Calculated properties

triclinic ordered CdSi0.75Ge0.25PAs (space group P1) | HSE06 | calculated band gap 1.77 eV
B4AsP3 (space group P-43m) | r²SCANh | calculated band gap 1.90 eV
trigonal Ba2TiMnSe6(10-10) surface (space group P-3m1), slab thickness = 6.0 Å | PBEsol+DMFT (remark: not the ground state) | calculated band gap 0.00 eV
orthorhombic Ba2MgBi2 (space group Cmc21) | mBEEF | calculated band gap 0.76 eV
monoclinic Ca2Ag3In2 (space group C2/m) | SCAN+rVV10 | calculated band gap 0.00 eV
tetragonal Ti4IrAu(110) surface (space group P4/mmm), slab thickness = 4.3 Å | LDA | calculated band gap 0.00 eV
tetragonal Hf2Au3(100) surface (space group P4/nmm), slab thickness = 8.8 Å | r²SCAN | calculated band gap 0.00 eV
Fr2Se, (110) film, about 15 Å thick, with Cs for the outermost Fr | HSE12 | calculated band gap 2.34 eV